compound	space group	functional	remark	formation enthalpy [eV atom⁻¹]	experimental value
ordered GeS$_{0.5}$Se$_{0.25}$Te$_{0.25}$	Pm	rev-vdW-DF2	-	-0.25	-
CaZn$_2$S$_2$Se	Imm2	GGA-PBEsol	-	-1.07	-
KHgSb	P63/mmc	PBE+D3(BJ)	doubtful: it relaxed to a cell whose proportions differ from the given one's by over 8%	-0.42	-
CaF$_2$	Pnma	SevenNet-0 (machine-learned potential)	-	-3.86	CaF2 (fluorite, Fm-3m): formation enthalpy = -1228 kJ/mol (298.15 K)